Simulation summary

Ir4PdPtNi2Si8 (Cm)
functional: DFT (PBE)
volume per atom: 14 Å3/atom

In₄CdZnO₈ (F-43m)
functional: DFT (PBEsol)
G_Hill: 50.54 GPa
Young's modulus E in the Hill approximation: 135.8 GPa
frequency of the highest optical mode at Γ in the computed cell: 615.1 cm^-1
mixing enthalpy with respect to Fd-3m ZnIn₂O₄ and Fd-3m CdIn₂O₄: 10.52 meV per atom
isotropic Poisson ratio (VRH): 0.343
polycrystalline P-wave velocity: 5.584 km/s

BiSbSe₃ (R3m), two-dimensional structure, 3 layers
functional: HSEsol
remark: doubtful
ionization potential: 5.6 eV

GeSnO₄ (P2₁/c), (001)-oriented surface, 7.7 Å film
functional: SevenNet-0+D3(BJ) (machine-learned potential)
surface energy: 1.6 J/m2

NiIrGe₂ (Pmn2₁), (100)-oriented surface, 3.6 Å film
functional: DFT (PBE)
surface energy: 1.1 J/m2

Zn₂SSe (P-4m2), neutral vacancy on the zinc sublattice, under -0.8% of biaxial strain in the (001) plane, 32-atom cell
functional: PBEsol+D3(BJ)
remark: doubtful: the moment doesn't fit the electron count, so bands are partly filled on this k-mesh
total spin magnetic moment of the cell: 0.763 μ_B
largest local magnetic moment (spin contribution): 0.090 μ_B

KCsGeF₆ (P3m1)
functional: DFT (PBEsol)
remark: doubtful
harmonic average of the effective mass of holes over crystal directions: 4.412 m_e

1T-platinum diselenide, two-dimensional structure, 2 layers
functional: DFT-LDA
electron affinity: 4.8 eV

TiLiO₂ (I4₁/amd), (100)-oriented surface, 8.1 Å film
functional: r2SCAN meta-GGA
calculated band gap: 0.0 eV

Al₃Mg (P6₃/mmc)
functional: MEAM (force field)
volume per atom: 18 Å3/atom

Zn₂CdSe₃ (P3m1), chlorine-on-selenium substitution (next to 3 Cd and 1 Zn), 1 in 12
functional: PET-OMat-S (machine-learned potential)
energy of substitution: 0.0 eV

Hg₂SSe (P6₃mc)
functional: PET-MAD-S 1.6 (machine-learned potential)
lowest zone-centre optic mode frequency (negative when imaginary): 18.62 cm^-1